Task: estimate the PBEsol result for Sc2GeSiO7 (space group Cm) (+0.8% biaxial strain in the (010) plane) (remark: doubtful).
Answer: harmonic mean of the directional hole effective masses 2.507 m_e